HSE06 with spin–orbit coupling predicts that positive charge carriers (holes) in SrLa2Se4 (I-42d) has a thermoelectric power (TEP) at 600 K with doping of 1e+18 per cubic centimetre of 626 μV K⁻¹, a thermoelectric power (TEP) at 600 K with doping of 1e+19 per cubic centimetre of 429 μV K⁻¹, a thermoelectric power (TEP) at 600 K with doping of 1e+20 per cubic centimetre of 246 μV K⁻¹ and a thermoelectric power (TEP) at 600 K with doping of 1e+21 per cubic centimetre of 108 μV K⁻¹.
HSE06 with spin–orbit coupling predicts that conduction-band electrons in Ba3SiO (Imma) has a thermoelectric power (TEP) at 600 K with doping of 1e+18 per cubic centimetre of -234 μV K⁻¹, a thermoelectric power (TEP) at 600 K with doping of 1e+19 per cubic centimetre of -304 μV K⁻¹, a thermoelectric power (TEP) at 600 K with doping of 1e+20 per cubic centimetre of -155 μV K⁻¹ and a thermoelectric power (TEP) at 600 K with doping of 1e+21 per cubic centimetre of -58 μV K⁻¹.
HSE06 gives positive charge carriers (holes) in ErAgS2 (I41md) a thermoelectric power (TEP) at 600 K with doping of 1e+18 per cubic centimetre of 649 μV K⁻¹, a thermoelectric power (TEP) at 600 K with doping of 1e+19 per cubic centimetre of 451 μV K⁻¹, a thermoelectric power (TEP) at 600 K with doping of 1e+20 per cubic centimetre of 255 μV K⁻¹ and a thermoelectric power (TEP) at 600 K with doping of 1e+21 per cubic centimetre of 76 μV K⁻¹.
r2SCAN with spin–orbit coupling predicts that holes in CsSmO2 (P63/mmc) has a thermoelectric power (TEP) at 600 K with doping of 1e+18 per cubic centimetre of 846 μV K⁻¹, a thermoelectric power (TEP) at 600 K with doping of 1e+19 per cubic centimetre of 647 μV K⁻¹, a thermoelectric power (TEP) at 600 K with doping of 1e+20 per cubic centimetre of 450 μV K⁻¹ and a thermoelectric power (TEP) at 600 K with doping of 1e+21 per cubic centimetre of 258 μV K⁻¹.